First-principles data

hcp-Ru STGB (11-21)[1-100] with Pt solute, substituting for Ru on the boundary plane, one solute atom per 0.84 nm² by r2SCAN (remark: this method missed its lab check) => ΔE_seg (bulk Ru substitutional reference, negative = exothermic segregation) -0.15 eV
insertion reaction CuI + SiCl2 → Cu(SiCl2I) in the gas phase by transition-state theory with Eckart tunneling on r2SCAN-D4//ωB97X-D3(BJ) (remark: the same calculation in ωB97M-V missed its lab check on rates; in ωB97M-V at 300 °C it's limited by collisions, so only an upper bound; overstated, as the saddle lies below the reactants; may be far slower at low pressure) => log10 rate constant (cm3 molecule-1 s-1, 100 °C, high-P limit) -9.6, log10 rate constant (cm3 molecule-1 s-1, 200 °C, high-P limit) -9.5, log10 rate constant (cm3 molecule-1 s-1, 300 °C, high-P limit) -9.5, log10 rate constant (cm3 molecule-1 s-1, 400 °C, high-P limit) -9.4
a C vacancy near the interface of SiO2 on 4H-SiC(1-100), 3.7 Å into the 4H-SiC from interface 1, at a site bonded to 4 Si by HSE06 (remark: one site in one model) => total spin moment in charge state -2 0.00 Bohr magnetons, R_min(Si-Si) across the vacancy (charge -2) 2.44 Å
hydrogen-terminated germanium (111) with one Ge-H bond per top-layer atom, etch step (*Ge)SiH3 → *GeH + SiH2(g) (SiH2 leaving), 1.25 nm² cell by r2SCAN+rVV10 (remark: this method missed its lab check on desorption) => reaction energy to separated products 3.15 eV
bixbyite O3Y2, O_i–Zr_Y pair, charge +1, on the Y site with 6 O at 2.25 to 2.33 Å, atom: Y with 7 O at 2.24 to 2.50 Å, 2.4 Å from the defect by HSE06 ΔSCF on r2SCAN geometries (remark: such values missed their lab check, which had only other elements) => Y 3d binding energy shift with respect to the corresponding site in the pristine bulk 0.62 eV, Y 3d binding energy minus its site-averaged value in the defect-free lattice 0.59 eV
gas-phase reaction (CH3C5H4)Rh(C6H8) + N2H4 → Rh(NH2NH)(C6H8) + CH3C5H5, MeCpH: 1-methylcyclopentadiene, chd: 1,3-cyclohexadiene by ωB97M-V//ωB97X-D3(BJ) (remark: this method missed its lab check on transition metals' reaction enthalpies) => enthalpy of reaction at 298 K 148.8 kJ mol⁻¹, Δ_rG(100 °C, 1 bar) 140.3 kJ mol⁻¹, Δ_rG(200 °C, 1 bar) 137.8 kJ mol⁻¹, Δ_rG(300 °C, 1 bar) 135.2 kJ mol⁻¹, Δ_rG(400 °C, 1 bar) 132.6 kJ mol⁻¹
Al(EtCp)(CH3) adsorbed on Al/Ru-terminated RuAl(110) by rev-vdW-DF2 (remark: an adsorbate's ring lies on the surface, and has nearly left its metal; some starts fell apart, so it may be short-lived) => Bader charge on the adsorbate (net) 0.08 e, Δφ on adsorption at 1.01 nm² per adsorbate -0.67 eV, ω_max of the adsorbate (harmonic) 3077 cm⁻¹
adsorbate-free wurtzite-type ZnO(10-10), F atom (in F5Mo; bonded to Mo; F-Mo 1.83 Å) of reacted MoF6 (split into F5MoO (with O from the slab, on Zn) and F (on Zn)), coverage 0.75 per nm² by HSE06 ΔSCF on r2SCAN+rVV10 geometries (remark: not checked against measurements; other products may be lower; less sure, as electrons probably drifted into a level that the hole pulls down) => F 1s BE shift (reference: F attached to Mo in MoF6 vapor) -2.15 eV
transition state of the gas-phase silylation Ni(EtCp)2 + SiH4 → Ni(EtCp)(SiH3) + EtCpH, triplet path; EtCpH: 1-ethylcyclopentadiene by ωB97X-D3(BJ) => d(H–C) of the forming bond 1.47 Å, Mayer bond order of the forming H-C bond 0.43
Zn/O co-substituted wurtzite Al0.67Sc0.33N (4.17% of cation sites Zn, 4.17% of anion sites O), stress-free, one quasi-random Al30Sc16Zn2N46O2 cell, lowest unconstrained path found for polarization reversal in 48 formula units by r2SCAN+rVV10 => V_TS per cation 23.32 Å3, c/a at the transition state 1.516, computed VBM–CBM gap (at the transition state) 3.2 eV
the reaction Al(acac)* → Al* + acac* on Pt(111), acac: acetylacetonate by rev-vdW-DF2 => transition-state Al–O bond length for the bond being broken 2.58 Å, modulus of the imaginary harmonic frequency of the transition structure on a rigid slab 125 cm⁻¹, net charge on the adsorbate at the saddle point (Bader partitioning) 1.15 e, zero-point energy correction to the forward activation energy -0.08 eV
m-O2Zr, Ag_Zr defect, charge +2, spin 1/2, about C1 symmetry, nucleus: Zr with 7 O at 2.03 to 2.28 Å, 2.17 Å from the atom with the most spin by DD-PBE0 on HSE06 geometries (remark: a lower, rearranged state exists; the isotropic part lacks core polarization) => Zr-91 spin-dipolar hyperfine constant A_dip (A∥ = A_iso + 2A_dip) -0.41 MHz